Calculated properties

Compound & Case & Theory & Remark & Result \\
\hline
HO₂⁻ oxidation of the Si–C bond of the low-k organosilicate model cluster Si(OSiH₃)(OH)₂–CH₃ in water & microsolvated by 3 additional H2O, c(etchant) = 1 mol/L, oxidation in multiple steps & r2SCAN-D4/SMD//B3LYP-D4 & this method missed its lab check; the change with temperature is unreliable & decadic logarithm of the Eyring–Polanyi rate per bond in s⁻¹ at 80 °C with etchant at 1 mol dm⁻³ 1.2 \\
aqueous oxidation of the Si-B bond of SiH2(OH)-BH3⁻ (a cluster model of boron-doped silicon) by H2O2 with NH3 & extra explicit H2O: 3, etchant: 1 M and preassociated, oxidation: single-step & PBE0-D3(BJ)/SMD//B3LYP-D4 & this method missed its lab check; the change with temperature is unreliable & lg(k/s⁻¹) per bond from Eyring theory at 80 °C and c(preassociated etchant) = 1 mol/L -3.4 \\
aqueous cleavage of the Si-O bond of Si(CH₂OH)(OH)₂-OSiH₃ (a cluster model of a low-k film or a silane's monolayer) by water (helped by H₃PO₄) & associative pathway, 3 additional explicit waters, etchant concentration 1 mol/L & r2SCAN-D4/SMD//B3LYP-D4 & this method missed its lab check; the change with temperature is unreliable & decadic logarithm of the Eyring–Polanyi rate per bond in s⁻¹ at 80 °C with etchant at 1 mol dm⁻³ 2.2; decadic logarithm of the Eyring–Polanyi rate per bond in s⁻¹ at 160 °C with etchant at 1 mol dm⁻³ 2.0 \\
oxidation in aqueous solution of the Si-Si bond in Si(OH)F-Si on an edge of a ten-silicon-atom cage capped with H, mimicking a (100) face, by H₂O₂ together with F⁻ ions & 3 extra waters included explicitly, relative to the preassociated etchant at 1 M, multistep oxidation path & PBE0-D3(BJ)/SMD//B3LYP-D4 & this method missed its lab check; the change with temperature is unreliable & lg(k/s⁻¹) per bond from Eyring theory at 80 °C and c(preassociated etchant) = 1 mol/L 5.6 \\
aqueous cleavage of the Si-Ge bond of SiH-Ge at a corner of a ten-atom cage cut from silicon and capped with H, as on a (111) face, with Si elsewhere (a cluster model of SiGe) by HF2⁻ & associative pathway, 3 additional explicit waters, etchant concentration 1 mol/L & PBE0-D3(BJ)/SMD//B3LYP-D4 & this method missed its lab check; the change with temperature is unreliable; rough, as its top isn't a saddle; ωB97M-V's barriers for Ge and SiGe are far above those from measured etch rates & decadic logarithm of the Eyring–Polanyi rate per bond in s⁻¹ at 80 °C with etchant at 1 mol dm⁻³ -3.4 \\
F⁻/NH₄⁺ etching of the Si-H bond of the Si(GeH₃)₃-H cluster (model for SiGe) in water & associative reaction path, 1 M etchant as a preformed complex, 3 added explicit waters & PBE0-D3(BJ)/SMD//B3LYP-D4 & this method missed its lab check; the change with temperature is unreliable & lg(k/s⁻¹) per bond from Eyring theory at 80 °C and c(preassociated etchant) = 1 mol/L -3.5 \\
water attack on cluster-modeled SiGe (Si(GeH₃)(OH)F-GeH₃) with Si-Ge bond rupture in aqueous solution & 3 additional explicit water molecules, pure water, associative mechanism & ωB97M-V/C-PCM//B3LYP-D4 & this method missed its lab check; the change with temperature is unreliable; ωB97M-V's barriers for Ge and SiGe are far above those from measured etch rates & log10(k_Eyring/s⁻¹) per bond at 80 °C in pure water -0.2; log10(k_Eyring/s⁻¹) per bond at 160 °C in pure water 0.5 \\
In-As hydrolysis step in acidic wet etching of InAs (modeled by the In(OH)₂(H₂O)-AsH₂ cluster) with aqueous H₃O⁺ & 4 additional explicit water molecules, 1 M etchant, hydrolysis & LC-ωPBE-D3(BJ)/SMD//B3LYP-D4 & this method missed its lab check; the change with temperature is unreliable; the metal has fewer neighbors than in many solids, so may react far more easily than its film; the metal may hold too few waters; ωB97M-V's barriers on metals are below measured ones & decadic logarithm of the Eyring–Polanyi rate per bond in s⁻¹ at 80 °C with etchant at 1 mol dm⁻³ 1.8; decadic logarithm of the Eyring–Polanyi rate per bond in s⁻¹ at 160 °C with etchant at 1 mol dm⁻³ 3.9 \\
water attack on cluster-modeled InAs (In(OH)₂(H₂O)-AsH₂) with In-As bond rupture in aqueous solution & no explicit water beyond the model, etchant concentration 1 mol·L⁻¹, hydrolysis mechanism & ωB97M-V/C-PCM//B3LYP-D4 & this method missed its lab check; the change with temperature is unreliable; the metal has fewer neighbors than in many solids, so may react far more easily than its film; the metal may hold too few waters; ωB97M-V's barriers on metals are below measured ones & log10(k_Eyring/s⁻¹) per bond at 80 °C in pure water -6.4; log10(k_Eyring/s⁻¹) per bond at 160 °C in pure water -3.8 \\
aqueous reaction GeF₃-NHGe(OH)₃ + F⁻ (Ge–N cleavage, cluster model of an oxidized Ge nitride surface) & associative pathway, 3 additional explicit waters, etchant concentration 1 mol/L & PBE0-D3(BJ)/SMD//B3LYP-D4 & this method missed its lab check; the change with temperature is unreliable & decadic logarithm of the Eyring–Polanyi rate per bond in s⁻¹ at 80 °C with etchant at 1 mol dm⁻³ 5.9 \\
Si–C bond cleavage by aqueous HF₂⁻ in the low-k organosilicate cluster model Si(CH₃)(OH)₂-CH₃ & associative pathway, 3 additional explicit waters, etchant concentration 1 mol/L & r2SCAN-D4/SMD//B3LYP-D4 & this method missed its lab check; the change with temperature is unreliable & decadic logarithm of the Eyring–Polanyi rate per bond in s⁻¹ at 80 °C with etchant at 1 mol dm⁻³ -9.7 \\
aqueous cleavage of the Si-C bond of Si(OH)2-CH2 in the ring Si(OH)2CH2(SiH2CH2) (a cluster model of SiC or SiCO) by acid hydrolysis with H3O⁺ & explicit solvation by 3 extra waters, 1 molar etchant, direct channel, not via an adduct & PBE0-D3(BJ)/SMD//B3LYP-D4 & this method missed its lab check; the change with temperature is unreliable; probably too high, as the hydronium must stay beside the bond & decadic logarithm of the Eyring–Polanyi rate per bond in s⁻¹ at 80 °C with etchant at 1 mol dm⁻³ -4.6; decadic logarithm of the Eyring–Polanyi rate per bond in s⁻¹ at 160 °C with etchant at 1 mol dm⁻³ -3.2 \\
aqueous Si-Ge scission with the HF/H₃O⁺ pair as the etchant (SiH(GeH₃)₂-GeH₃ cluster for SiGe) & with 3 extra waters treated explicitly, 1 mol L⁻¹ preassembled etchant, direct pathway involving no adduct & LC-ωPBE-D3(BJ)/SMD//B3LYP-D4 & this method missed its lab check; the change with temperature is unreliable; a lower path may exist; ωB97M-V's barriers for Ge and SiGe are far above those from measured etch rates & lg(k/s⁻¹) per bond from Eyring theory at 80 °C and c(preassociated etchant) = 1 mol/L -11.1 \\
the aqueous cleavage of the Si-Si bond of Si(SiH3)2(OH)-SiH3 (a cluster model of silicon) by NH3 & 3 further explicit waters, etchant at 1 mol/L, associative path & LC-ωPBE-D3(BJ)/SMD//B3LYP-D4 & this method missed its lab check; the change with temperature is unreliable; rough, as its top isn't a saddle & decadic logarithm of the Eyring–Polanyi rate per bond in s⁻¹ at 80 °C with etchant at 1 mol dm⁻³ -8.0 \\
breaking of the Si-O bond in a cluster model of SiO₂, SiF₃-OSiH₃, on reaction with HF in the aqueous phase & associative pathway, 6 additional explicit waters, etchant concentration 1 mol/L & ωB97M-V/C-PCM//B3LYP-D4 & this method missed its lab check; the change with temperature is unreliable; rough, as its top isn't a saddle & decadic logarithm of the Eyring–Polanyi rate per bond in s⁻¹ at 80 °C with etchant at 1 mol dm⁻³ 4.3 \\
aqueous cleavage of the Si-O bond of Si(OSiH3)2(O⁻)-OSiH3 (a cluster model of SiO2 in an alkali) by OH⁻ & associative pathway, 3 additional explicit waters, etchant concentration 1 mol/L & PBE0-D3(BJ)/SMD//B3LYP-D4 & this method missed its lab check; the change with temperature is unreliable; continuum solvation is poor at so high a charge & decadic logarithm of the Eyring–Polanyi rate per bond in s⁻¹ at 80 °C with etchant at 1 mol dm⁻³ -0.9 \\
wet-etch step in which water cleaves the Y-O bond of Y(OH)₂(H₂O)-OSi(OH)₃ (cluster model of Y silicate) & hydrolysis pathway, in pure water, 3 extra water molecules treated explicitly & PBE0-D3(BJ)/SMD//B3LYP-D4 & this method missed its lab check; the change with temperature is unreliable; the metal has fewer neighbors than in many solids, so may react far more easily than its film; the metal may hold too few waters; ωB97M-V's barriers on metals are below measured ones; forms with a further bridge, which can be much lower, were left out & log10(k_Eyring/s⁻¹) per bond at 80 °C in pure water 8.4; log10(k_Eyring/s⁻¹) per bond at 160 °C in pure water 9.2 \\
the aqueous cleavage of the Si-Si bond of SiH2F-SiH3 (a cluster model of silicon) by water (helped by H3PO4) & 3 further explicit waters, etchant at 1 mol/L, associative path & ωB97M-V/C-PCM//B3LYP-D4 & this method missed its lab check; the change with temperature is unreliable; the vibrations don't confirm a saddle & decadic logarithm of the Eyring–Polanyi rate per bond in s⁻¹ at 80 °C with etchant at 1 mol dm⁻³ -5.2; decadic logarithm of the Eyring–Polanyi rate per bond in s⁻¹ at 160 °C with etchant at 1 mol dm⁻³ -3.5 \\
wet-chemical oxidation of the Ge-Ge bond in the germanium model cluster GeH(OH)₂-GeH₃ by aqueous H₂O₂ containing HCl & 3 extra waters included explicitly, relative to the preassociated etchant at 1 M, multistep oxidation path & PBE0-D3(BJ)/SMD//B3LYP-D4 & this method missed its lab check; the change with temperature is unreliable; B3LYP-D4 and ωB97M-V disagree, so the saddle may be misplaced; ωB97M-V's barriers for Ge and SiGe are far above those from measured etch rates & lg(k/s⁻¹) per bond from Eyring theory at 80 °C and c(preassociated etchant) = 1 mol/L -5.9 \\
wet chemical oxidation of the Si-Si bond in silicon (cluster model SiH(SiH₃)₂-SiH₃) by aqueous HO₂⁻ & microsolvated by 6 additional H2O, c(etchant) = 1 mol/L, oxidation in multiple steps & LC-ωPBE-D3(BJ)/SMD//B3LYP-D4 & this method missed its lab check; the change with temperature is unreliable & decadic logarithm of the Eyring–Polanyi rate per bond in s⁻¹ at 80 °C with etchant at 1 mol dm⁻³ -2.6 \\
reaction in which H₃PO₄ cleaves the B–O bond of the borosilicate glass model fragment BF₂-OSi(OH)₃ in an aqueous medium & associative pathway, 3 additional explicit waters, etchant concentration 1 mol/L & ωB97M-V/SMD//B3LYP-D4 & this method missed its lab check; the change with temperature is unreliable; rough, as its top isn't a saddle & decadic logarithm of the Eyring–Polanyi rate per bond in s⁻¹ at 80 °C with etchant at 1 mol dm⁻³ 1.5 \\
the aqueous cleavage of the In-P bond of In(OH)2(H2O)-PH2 (a cluster model of InP) by OH⁻ & 4 further explicit waters, etchant at 1 mol/L, hydrolysis & r2SCAN-D4/SMD//B3LYP-D4 & this method missed its lab check; the change with temperature is unreliable; the metal has fewer neighbors than in many solids, so may react far more easily than its film; the metal may hold too few waters; ωB97M-V's barriers on metals are below measured ones & decadic logarithm of the Eyring–Polanyi rate per bond in s⁻¹ at 80 °C with etchant at 1 mol dm⁻³ -1.5 \\
NH₃-aided breaking of the Si-Si bond by H2O under aqueous conditions in silicon modeled as the cluster SiH(SiH₃)F-SiH₃ & associative pathway, 3 additional explicit waters, etchant concentration 1 mol/L & DLPNO-CCSD(T)/CBS//B3LYP-D4 plus ωB97M-V/SMD solvation & this method missed its lab check; the change with temperature is unreliable & decadic logarithm of the Eyring–Polanyi rate per bond in s⁻¹ at 80 °C with etchant at 1 mol dm⁻³ 2.6 \\
the aqueous cleavage of the Si-C bond of SiF3-CH2OH (a cluster model of a low-k film, as made or after a plasma) by F⁻ & 3 further explicit waters, etchant at 1 mol/L, associative path & r2SCAN-D4/SMD//B3LYP-D4 & this method missed its lab check; the change with temperature is unreliable & decadic logarithm of the Eyring–Polanyi rate per bond in s⁻¹ at 80 °C with etchant at 1 mol dm⁻³ -3.6 \\
water attack on cluster-modeled GeO₂ (Ge(OGeH₃)₂(OH)-OGeH₃) with Ge-O bond rupture in aqueous solution & 3 additional explicit water molecules, pure water, associative mechanism & LC-ωPBE-D3(BJ)/SMD//B3LYP-D4 & this method missed its lab check; the change with temperature is unreliable & log10(k_Eyring/s⁻¹) per bond at 80 °C in pure water 1.1; log10(k_Eyring/s⁻¹) per bond at 160 °C in pure water 1.4 \\
aqueous-phase oxidation of Ga(OH)₂(H₂O)-AsH₂ (a model cluster for GaAs) with H₂O₂ at the Ga-As bond & microsolvated by 3 additional H2O, c(etchant) = 1 mol/L, oxidation in multiple steps & ωB97M-V/C-PCM//B3LYP-D4 & this method missed its lab check; the change with temperature is unreliable; B3LYP-D4 and ωB97M-V disagree, so the saddle may be misplaced; probably too high, as this functional overestimates saddles with a long O-O bond; the metal has fewer neighbors than in many solids, so may react far more easily than its film; the metal may hold too few waters; ωB97M-V's barriers on metals are below measured ones & decadic logarithm of the Eyring–Polanyi rate per bond in s⁻¹ at 80 °C with etchant at 1 mol dm⁻³ -6.7 \\
the aqueous cleavage of the Ge-Si bond of GeH3-SiH3 (a cluster model of SiGe) by acid hydrolysis with H3O⁺ & 3 further explicit waters, etchant at 1 mol/L, direct path with no adduct & r2SCAN-D4/SMD//B3LYP-D4 & this method missed its lab check; the change with temperature is unreliable; ωB97M-V's barriers for Ge and SiGe are far above those from measured etch rates & decadic logarithm of the Eyring–Polanyi rate per bond in s⁻¹ at 80 °C with etchant at 1 mol dm⁻³ -16.3; decadic logarithm of the Eyring–Polanyi rate per bond in s⁻¹ at 160 °C with etchant at 1 mol dm⁻³ -12.4 \\
Ga-O bond scission in Ga(OH)₂(H₂O)-OSi(OH)₃ (Ga silicate cluster model) by H₂O₂ in water without O-O bond cleavage & pathway with the entering group first bound to the metal, at 1 M etchant with 3 more explicit waters & r2SCAN-D4/SMD//B3LYP-D4 & this method missed its lab check; the change with temperature is unreliable; the metal has fewer neighbors than in many solids, so may react far more easily than its film; the metal may hold too few waters; ωB97M-V's barriers on metals are below measured ones; forms with a further bridge, which can be much lower, were left out & decadic logarithm of the Eyring–Polanyi rate per bond in s⁻¹ at 80 °C with etchant at 1 mol dm⁻³ 6.0 \\
breaking of the Mo-O bond in a cluster model of MoO₃, MoO₂(OH)-OMoO₂OH, on reaction with H₃PO₄ in the aqueous phase & 1 further explicit water, [etchant] = 1 M, path with the metal binding the incoming group first & LC-ωPBE-D3(BJ)/SMD//B3LYP-D4 & this method missed its lab check; the change with temperature is unreliable; the metal has fewer neighbors than in many solids, so may react far more easily than its film; the metal may hold too few waters; ωB97M-V's barriers on metals are below measured ones; forms with a further bridge, which can be much lower, were left out & decadic logarithm of the Eyring–Polanyi rate per bond in s⁻¹ at 80 °C with etchant at 1 mol dm⁻³ 7.5; decadic logarithm of the Eyring–Polanyi rate per bond in s⁻¹ at 160 °C with etchant at 1 mol dm⁻³ 7.7 \\
Sn-O bond-breaking reaction in wet etching of Sn silicate by aqueous HCl (cluster model SnF₃-OSi(OH)₃) & route starting with metal binding of the new group, in 1 M pre-associated etchant with 3 extra explicit solvent waters & r2SCAN-D4/SMD//B3LYP-D4 & this method missed its lab check; the change with temperature is unreliable; the metal has fewer neighbors than in many solids, so may react far more easily than its film; the metal may hold too few waters; ωB97M-V's barriers on metals are below measured ones; forms with a further bridge, which can be much lower, were left out & lg(k/s⁻¹) per bond from Eyring theory at 80 °C and c(preassociated etchant) = 1 mol/L 5.6 \\
the aqueous cleavage of the Si-O bond of Si(OH)F2-OH by water & 3 further explicit waters, in pure water, associative path & DLPNO-CCSD(T)/CBS//B3LYP-D4 plus ωB97M-V/SMD solvation & this method missed its lab check; the change with temperature is unreliable & log10(k_Eyring/s⁻¹) per bond at 80 °C in pure water 5.7; log10(k_Eyring/s⁻¹) per bond at 160 °C in pure water 5.3 \\
aqueous-phase rupture of the Ge–O linkage in Ge(OH)F₂-OSiH₃, a cluster mimicking the oxide on SiGe, by the HF₂⁻ anion & associative pathway, 3 additional explicit waters, etchant concentration 1 mol/L & PBE0-D3(BJ)/SMD//B3LYP-D4 & this method missed its lab check; the change with temperature is unreliable & decadic logarithm of the Eyring–Polanyi rate per bond in s⁻¹ at 80 °C with etchant at 1 mol dm⁻³ 6.7 \\